Simulation summary

According to LAK on r2SCAN geometries, an In atom (bonded to 4 O and 1 H; to 5 O without the defect; 1.84 Å from the defect) at an O vacancy holding two H (charge 0; as two H on metals; the missing O was bonded to 2 In, 1 Ga and 1 Zn; nearest metals In at 2.1 Å, Zn at 2.2 Å, Ga at 2.3 Å, In at 2.6 Å and Zn at 3.0 Å) in amorphous InGaZnO4 (remark: such values missed their lab check, which had only other elements; a learned potential made the glass) has a quadrupole coupling C_Q of ¹¹⁵In of -254 MHz.